Computed values

When the (Hᵢ + Sn_Ge) complex in α-Ge (at the measured lattice, charge 0, spin 1/2, about C3v symmetry, nucleus: Ge with 4 Ge at 2.45 to 2.46 Å, 9.14 Å from the atom with the most spin, mean of 3 alike) is calculated with PBEsol on HSE06 geometries (remark: this charge is never the stable one; not a gapped ground state in this method; sensitive to the k-mesh; the isotropic part lacks core polarization), the isotropic ⁷³Ge hyperfine constant is -1.13 MHz and the ⁷³Ge axial hyperfine parameter b (defined by A∥ = a + 2b) is -0.05 MHz.